Computed values

With r2SCAN meta-GGA, we obtain for LiGa2TaN4 (Pc) a hydrostatic piezoelectric coefficient of 1.4 pC/N, a largest piezoelectric shear coefficient of 7.0 pC/N and a largest coupling of a shear thickness vibration of 3.6 %.
With r2SCAN meta-GGA, we obtain for CaMgCd$_{2}$O$_{4}$ (Pmn2$_{1}$) a hydrostatic piezoelectric coefficient of 16.9 pC/N, a least principal strain coefficient in a field along the polar axis of -37.0 pC/N, a largest piezoelectric shear coefficient of 95.2 pC/N and a largest coupling of a shear thickness vibration of 52.5 %.
Calculations on SrZn2O3 (Imm2) with r2SCAN meta-GGA yield a hydrostatic piezoelectric coefficient of 18.1 pC/N, a least principal strain coefficient in a field along the polar axis of -17.8 pC/N, a largest piezoelectric shear coefficient of 45.1 pC/N and a largest coupling of a shear thickness vibration of 37.4 %.
Calculations on wurtzite lanthanum nitride with r2SCAN meta-GGA yield a hydrostatic piezoelectric coefficient of 24.1 pC/N, a least principal strain coefficient in a field along the polar axis of -29.4 pC/N, a largest piezoelectric shear coefficient of 86.9 pC/N and a largest coupling of a shear thickness vibration of 31.8 %.
With r2SCAN meta-GGA, we obtain for Na$_{5}$LiAl$_{2}$F$_{12}$ (R3) a hydrostatic piezoelectric coefficient of 13.4 pC/N, a least principal strain coefficient in a field along the polar axis of -6.5 pC/N, a largest piezoelectric shear coefficient of 25.6 pC/N and a largest coupling of a shear thickness vibration of 14.2 %.
With r2SCAN meta-GGA, we obtain for Rb3KBa4Ti4Nb4O24 (Cm) a hydrostatic piezoelectric coefficient of 27.8 pC/N, a largest piezoelectric shear coefficient of 495.6 pC/N and a largest coupling of a shear thickness vibration of 87.4 %.